Calculated properties

When V2Pd6Cu [Fmmm] is calculated with DFT-r2SCAN, the mean Bader effective charge QB of V is 1.21 e, the mean Bader effective charge QB of Pd is -0.42 e and the mean Bader effective charge QB of Cu is 0.07 e.
We ran r2SCAN+U on Li5V(PO4)2F2 [No. 14] and found that its mean Bader effective charge QB of Li is 0.91 e, its mean Bader effective charge QB of V is 2.03 e, its mean Bader effective charge QB of P is 3.88 e, its mean Bader effective charge QB of O is -1.58 e and its mean Bader effective charge QB of F is -0.84 e.
We ran r2SCAN+U on Sr2EuCu2NbO8 [No. 140] and found that its mean Bader effective charge QB of Sr is 1.64 e, its mean Bader effective charge QB of Eu is 2.04 e, its mean Bader effective charge QB of Cu is 1.12 e, its mean Bader effective charge QB of Nb is 2.86 e and its mean Bader effective charge QB of O is -1.30 e.
We ran r2SCAN+rVV10 on La4Cu3Bi8 [No. 115] and found that its mean Bader effective charge QB of La is 1.47 e, its mean Bader effective charge QB of Cu is -0.22 e and its mean Bader effective charge QB of Bi is -0.65 e.